{"formula": "gas-phase reaction Co(acac)3 + HF → CoF(acac)2 + Hacac", "case": "acac: acetylacetonato", "xc": "PBE0-D3(BJ)", "magnitude of the transition state's imaginary frequency [cm-1]": 126, "F-H distance in the transition state (breaking bond) [Å]": 0.958, "Co-O distance in the transition state (breaking bond) [Å]": 3.025, "O-H distance in the transition state (forming bond) [Å]": 1.485, "Co-F distance in the transition state (forming bond) [Å]": 2.735}